Simulation summary

When PbPt2Si2 (space group No. 194) is calculated with BEEF-vdW, the density of states within about 0.2 eV of the Fermi level is 0.407 states/eV per atom.